Computed values

compound, system, method, remark, result
bare TiN(100), "reaction BuPO3H2 → O2P(OH)Bu* + H* (by O-H scission, with the H going to the surface's N; BuPO3H2 = butylphosphonic acid), 1.16 nm² cell", r2SCAN+rVV10, -, final-state (FS) bond length of the new H–N bond 1.02 Å
"SiOCH, modeled as methylated amorphous SiO2 with 2.8 Si-CH3 and 1.4 OH per nm²", "reaction O-H* + Mo(NtBu)2(NMe2)2 → O-Mo(NtBu)(NHtBu)(NMe2)2* (Mo(NtBu)2(NMe2)2 = bis(tert-butylimido)bis(dimethylamido)molybdenum), in-plane cell area 1.45 nm²", r2SCAN+rVV10, one patch of a glass that a learned potential made; the slab may have a lower form, final-state (FS) bond length of the new H–N bond 1.01 Å; final-state (FS) bond length of the new Mo–O bond 2.08 Å